Simulation summary

With r²SCAN with semicore states, we obtain for an O atom (bonded to 1 Ga and 3 Zn at 1.91 to 2.19 Å) in amorphous InGaZnO4 of low density (5.53 g/cm³) (defect-free, quenched sample 5) (remark: such values missed their lab check; a learned potential made the glass) an oxygen-17 quadrupolar coupling C_Q of 4.24 MHz.
With LAK on r²SCAN geometries, we obtain for an O atom (bonded to 1 In, 1 Ga and 1 Zn at 1.85 to 2.18 Å) in amorphous In-Ga-Zn oxide (In:Ga:Zn = 4:2:3) (defect-free, quenched sample 4) (remark: such values missed their lab check; a learned potential made the glass) an oxygen-17 quadrupolar coupling C_Q of 4.52 MHz.